DFT results

| Formula | Symmetry | Method | Result |
|---|---|---|---|
| trigonal Cs₃Rb₂PuF₉ | P-3m1 | r2SCAN | nearest neighbours (Pu–F) 2.16 Å; nearest neighbours (Rb–F) 2.67 Å; nearest neighbours (Cs–F) 2.86 Å |
| MgRh2Sb | P4/mmm | r2SCAN | nearest neighbours (Mg–Rh) 2.75 Å; nearest neighbours (Rh–Sb) 2.75 Å |
| triclinic C₂₃H₁₅NO | P-1 | r2SCAN+rVV10 | nearest neighbours (C–H) 1.08 Å; nearest neighbours (C–O) 1.24 Å; nearest neighbours (C–N) 1.31 Å; nearest neighbours (C–C) 1.33 Å |
| tetragonal SrMg₁₄NiO₁₆ | P4/mmm | r2SCAN+U | nearest neighbours (Mg–O) 1.95 Å; nearest neighbours (Ni–O) 2.10 Å; nearest neighbours (Sr–O) 2.17 Å |